First-principles data

4H-SiC (P63mc), Mg on Si's site next to vanadium (V, which isn't a vacancy) on Si's site, 4H polytype, charge +1, spin 1, on the hexagonal site of Si and the quasi-cubic site of Si, about Cs symmetry by PBEsol on HSE06 geometries (remark: such values missed their lab check; not corrected for spin contamination; values under 150 MHz may be the supercell's) → axial ZFS D_SS from the spin-spin interaction alone 1063 MHz, absolute value of the rhombic ZFS parameter E (spin-spin part) 124 MHz
MgZnO₂ (Pmc2₁) with 12.5% Ce substitution for Mg (2.6×10²¹ cm⁻³), chemically ordered alloy, periodic neutral impurities, r2SCAN lattice of the undoped host, spin-orbit coupling neglected by HSE06 on r2SCAN geometries (remark: not checked against measurements; the Fermi level is uncertain) → Fermi level relative to the conduction band minimum 1.568 eV